Calculated properties

Formula  Symmetry  Case  Method  Result
Ba$_{3}$GeO  Pm$\bar{3}$m  temperature: 300, bands: hse06, doping: 20  Boltzmann transport at a constant relaxation time (r²SCAN's bands fitted to HSE06's, with spin-orbit coupling)  constant-relaxation-time thermoelectric power for 10²⁰ electrons/cm³ at room temperature -51 μV K⁻¹; conductivity effective mass at an electron concentration of 10²⁰ cm⁻³ and 300 K 0.28 m_0; complexity factor N$_{v}$*K* at an electron doping level of 10²⁰ cm⁻³ and T = 300 K 1.6; thermopower at room temperature for hole doping of 10²⁰ cm⁻³ within the constant scattering time approximation 45 μV K⁻¹; conductivity effective mass at a hole concentration of 10²⁰ cm⁻³ and 300 K 0.19 m_0; N$_{v}$*K* for holes (p = 10²⁰ cm⁻³, T = 300 K) 2.2
Ba$_{3}$PbO  P6$_{3}$/mmc  temperature: 300, bands: hse06, doping: 20  Boltzmann transport at a constant relaxation time (r²SCAN's bands fitted to HSE06's, with spin-orbit coupling)  constant-relaxation-time thermoelectric power for 10²⁰ electrons/cm³ at room temperature -83 μV K⁻¹; conductivity effective mass at an electron concentration of 10²⁰ cm⁻³ and 300 K 0.39 m_0; complexity factor N$_{v}$*K* at an electron doping level of 10²⁰ cm⁻³ and T = 300 K 2.1; maximum n-type power factor at room temperature (τ = 10 fs) 5.5 μW/(cm K²); n-type PF_max (best axis, 300 K, τ = 10 fs) 7.2 μW/(cm K²); n-type PF_best/PF_worst at room temperature and the optimal doping for the best axis 3.6
tetragonal indium monotelluride  I4/mcm  -  Boltzmann transport at a constant relaxation time (r²SCAN's bands fitted to HSE06's, with spin-orbit coupling)  constant-relaxation-time thermoelectric power for 10²⁰ electrons/cm³ at room temperature -101 μV K⁻¹; conductivity effective mass at a hole concentration of 10²⁰ cm⁻³ and 300 K 0.32 m_0; thermopower at room temperature for hole doping of 10²⁰ cm⁻³ within the constant scattering time approximation 49 μV K⁻¹; n-type PF_best/PF_worst at room temperature and the optimal doping for the best axis 1.1; thermoelectric power factor (PF) anisotropy ratio, best/worst axis, with hole doping optimised for the best axis (T = 300 K) 5.9; complexity factor N$_{v}$*K* at an electron doping level of 10²⁰ cm⁻³ and T = 300 K 4.9
La2BiO2  Ibam  temperature: 300, bands: hse06, doping: 20  Boltzmann transport at a constant relaxation time (r²SCAN's bands fitted to HSE06's, with spin-orbit coupling)  constant-relaxation-time thermoelectric power for 10²⁰ electrons/cm³ at room temperature -149 μV K⁻¹; conductivity effective mass at an electron concentration of 10²⁰ cm⁻³ and 300 K 0.40 m_0; complexity factor N$_{v}$*K* at an electron doping level of 10²⁰ cm⁻³ and T = 300 K 5.8; maximum n-type power factor at room temperature (τ = 10 fs) 17.3 μW/(cm K²); n-type PF_max (best axis, 300 K, τ = 10 fs) 28.1 μW/(cm K²); n-type PF_best/PF_worst at room temperature and the optimal doping for the best axis 27.0
SnHgCu$_2$Te$_4$  I$\bar{4}$  -  Boltzmann transport at a constant relaxation time (r²SCAN's bands fitted to HSE06's, with spin-orbit coupling)  constant-relaxation-time thermoelectric power for 10²⁰ electrons/cm³ at room temperature -64 μV K⁻¹; conductivity effective mass at a hole concentration of 10²⁰ cm⁻³ and 300 K 0.42 m_0; thermopower at room temperature for hole doping of 10²⁰ cm⁻³ within the constant scattering time approximation 78 μV K⁻¹; n-type PF_best/PF_worst at room temperature and the optimal doping for the best axis 1.8; thermoelectric power factor (PF) anisotropy ratio, best/worst axis, with hole doping optimised for the best axis (T = 300 K) 1.0; complexity factor N$_{v}$*K* at an electron doping level of 10²⁰ cm⁻³ and T = 300 K 2.0
LaScPd$_{2}$BiSb  P$\bar{4}$m2  temperature: 300, bands: hse06, doping: 20  Boltzmann transport at a constant relaxation time (r²SCAN's bands fitted to HSE06's, with spin-orbit coupling)  constant-relaxation-time thermoelectric power for 10²⁰ electrons/cm³ at room temperature -185 μV K⁻¹; conductivity effective mass at an electron concentration of 10²⁰ cm⁻³ and 300 K 0.49 m_0; complexity factor N$_{v}$*K* at an electron doping level of 10²⁰ cm⁻³ and T = 300 K 7.1; maximum n-type power factor at room temperature (τ = 10 fs) 20.1 μW/(cm K²); n-type PF_max (best axis, 300 K, τ = 10 fs) 22.0 μW/(cm K²); n-type PF_best/PF_worst at room temperature and the optimal doping for the best axis 1.2
HfTeSe  P2/m  temperature: 300, bands: hse06, doping: 20  Boltzmann transport at a constant relaxation time (r²SCAN's bands fitted to HSE06's, with spin-orbit coupling)  constant-relaxation-time thermoelectric power for 10²⁰ electrons/cm³ at room temperature -92 μV K⁻¹; conductivity effective mass at an electron concentration of 10²⁰ cm⁻³ and 300 K 0.48 m_0; complexity factor N$_{v}$*K* at an electron doping level of 10²⁰ cm⁻³ and T = 300 K 1.8; thermopower at room temperature for hole doping of 10²⁰ cm⁻³ within the constant scattering time approximation 52 μV K⁻¹; conductivity effective mass at a hole concentration of 10²⁰ cm⁻³ and 300 K 0.20 m_0; N$_{v}$*K* for holes (p = 10²⁰ cm⁻³, T = 300 K) 2.6
Al2Si5As2  P3m1  -  Boltzmann transport at a constant relaxation time (r²SCAN's bands fitted to HSE06's, with spin-orbit coupling)  constant-relaxation-time thermoelectric power for 10²⁰ electrons/cm³ at room temperature -131 μV K⁻¹; conductivity effective mass at a hole concentration of 10²⁰ cm⁻³ and 300 K 1.28 m_0; thermopower at room temperature for hole doping of 10²⁰ cm⁻³ within the constant scattering time approximation 127 μV K⁻¹; n-type PF_best/PF_worst at room temperature and the optimal doping for the best axis 1000; thermoelectric power factor (PF) anisotropy ratio, best/worst axis, with hole doping optimised for the best axis (T = 300 K) 10.7; complexity factor N$_{v}$*K* at an electron doping level of 10²⁰ cm⁻³ and T = 300 K 5.0